Simulation summary

Rh3P3I5F (P31m) | r2SCAN+D3(BJ) | frequency of the lowest Γ-point optical mode (negative values denote imaginary frequencies) 43.73 cm^-1